## indium aluminum oxide InAlO$_{3}$ (R3c), (11$\bar{2}$0) facet, t$_{film}$ = 10.3 Å
rev-vdW-DF2 results
remark: doubtful: it includes the strain energy of another functional's geometry
γ$_{surf}$: 1.50 J/m^2

## PtSn4-type IrSn$_{4}$(110) surface, t$_{film}$ = 11.3 Å
PET-OMAD-S (machine-learned potential) results
γ$_{surf}$: 0.86 J/m^2

## C2 Cr1 Mo3 N2(11$\bar{2}$0) surface (P$\bar{6}$m2), t$_{film}$ = 5.6 Å
GGA-PBEsol results
remark: doubtful
γ$_{surf}$: 3.04 J/m^2

## Al1 B1 N1 P1(11$\bar{2}$0) surface (P3m1), t$_{film}$ = 7.9 Å
GGA-PBEsol results
remark: doubtful: it includes the strain energy of another functional's geometry
γ$_{surf}$: 1.42 J/m^2